| Crystal | Symmetry | System | Method | Remark | Work function [eV] |
|---|---|---|---|---|---|
| Ag1 Sc1 Sn1 | #187 | (112̄0)-oriented surface, film thickness 9.3 Å | WC | - | 4.30 |
| Bi1 La1 Te1 Y1 | #160 | (112̄0)-oriented surface, film thickness 9.0 Å | r²SCAN | - | 3.21 |
| Rh8 Sn1 | #139 | (001)-oriented surface, film thickness 7.7 Å | HSE06 | - | 5.06 |
| RhZn2Ga | P63/mmc | (0001) surface, 7.9 Å film | GGA-PBEsol | - | 4.32 |
| Co4Zn | I4/m | (110) surface, 11.8 Å film | HSE06 | doubtful: the run may have ended in a false, metastable or unconverged electronic or spin state | 3.76 |
| Ag1 Ba5 Zn4 | #123 | (110)-oriented surface, film thickness 8.5 Å | LDA | - | 1.32 |
| Ge1 Si5 V1 W2 | #42 | (100)-oriented surface, film thickness 6.8 Å | GGA-PBEsol | - | 4.32 |
| Sb2 Sn1 Ti6 | #189 | (101̄0)-oriented surface, film thickness 18.6 Å | r²SCAN | - | 3.87 |
| Rh3Pd | I4/mmm | (100) surface, 7.6 Å film | r²SCAN | - | 5.13 |
| Co1 Ge1 Nb1 | #186 | (112̄0)-oriented surface, film thickness 6.0 Å | GGA-PBEsol | - | 4.66 |
| Pd8Au | I4/mmm | (100) surface, 4.1 Å film | GGA-PBEsol | - | 4.74 |
| Cd1 Pb2 S3 | #71 | (100)-oriented surface, film thickness 6.0 Å | GGA-PBEsol | - | 4.46 |
| Al3 Au1 Y4 | #123 | (110)-oriented surface, film thickness 12.6 Å | r²SCAN | - | 3.55 |
| Cu1 O4 Pr2 | #139 | (100)-oriented surface, film thickness 7.8 Å | GGA-PBEsol | - | 3.12 |
| Ru5 Y1 Zr4 | #123 | (110)-oriented surface, film thickness 9.2 Å | BEEF-vdW | - | 4.23 |
| Ag4 Cu5 | - | (001) slab, around 12 Å thick, {531} surface in the parent cubic setting, substitutional Rh on the outermost Ag sites | optB88-vdW | - | 4.82 |
| As2 Cr1 | #36 | (110)-oriented surface, film thickness 8.8 Å | rMS-RPBEl | - | 4.03 |
| Ir1 Rh1 Sn1 Zn1 | #216 | (110)-oriented surface, film thickness 11.0 Å | LDA | - | 5.17 |
| Ge1 Y1 Zr1 | #129 | (100)-oriented surface, film thickness 8.3 Å | r2SCAN+SOC | - | 3.43 |
| LiMgPdSn-type TiFeCoSn | - | (110)-oriented surface, film thickness 4.2 Å | LDA | - | 4.50 |
| Ag2 Ba1 Ga1 Ge1 | #129 | (100)-oriented surface, film thickness 4.5 Å | LDA | - | 2.95 |
| Cu6 Ni1 | #12 | (001)-oriented surface, film thickness 22.5 Å | GGA-PBEsol | - | 4.62 |
| Sb1 Sc2 | #129 | (101)-oriented surface, film thickness 14.7 Å | LDA | - | 2.94 |
| Ag1 Au1 Pt2 Sc4 | #166 | (112̄0)-oriented surface, film thickness 9.3 Å | GGA-PBEsol | - | 3.61 |
| Gd1 Te3 | #63 | two-dimensional structure, 2 ML | r2SCAN+D3(BJ) | - | 5.09 |
| MgRuRhSi | F-43m | (110) surface, 8.4 Å film | GGA-PBEsol | - | 4.35 |
| Ag1 Pd2 Sc4 | - | (0001) slab, film thickness ~15 Å, plane indexed on the ordered lattice, Er replacing the outermost Sc atoms | r²SCAN | - | 2.41 |
| V2MoCr | Fm-3m | (110) surface, 12.6 Å film | GGA-PBEsol | - | 4.77 |
| Pd4 Pt4 Zn1 | #139 | (110)-oriented surface, film thickness 11.6 Å | GGA-PBEsol | - | 5.34 |
| Al1 Ba1 Ga1 | #129 | (100)-oriented surface, film thickness 6.7 Å | optB88-vdW | - | 3.18 |
| Rh4 Sc4 Y5 | #87 | (110)-oriented surface, film thickness 8.3 Å | r2SCAN+rVV10+SOC | - | 2.96 |
| Bi4 Ge1 Sn1 Te8 | #8 | two-dimensional structure, 2 ML | LDA | doubtful | 5.37 |